DFT results

[DFT (r2SCAN)] amorphous-phase InGaZnO4, In atom (neighbours O at 2.09, 2.12, 2.14 and 2.20 Å; nearest metal Zn at 3.14 Å; 1.98 Å from the defect) at an O vacancy holding one H (charge 0; as H on metal; the missing O was bonded to 2 In and 1 Zn; nearest metals In at 2.0 Å, In at 2.0 Å, Zn at 2.2 Å, Ga at 2.9 Å and Ga at 3.0 Å) (remark: not checked against measurements; a learned potential made the glass; it may ionize in a larger cell; this method's Ga and In couplings were 30 to 70% too small in two measured radicals; the isotropic part lacks core polarization; this form is never the stable one in HSE06): isotropic hyperfine parameter a for In-115 = 1386 MHz, ¹¹⁵In HFCC (smallest-magnitude principal component) = 1344 MHz, middle eigenvalue of the In-115 hyperfine matrix (ordered by magnitude) = 1351 MHz, principal ¹¹⁵In hyperfine coupling constant of greatest magnitude = 1462 MHz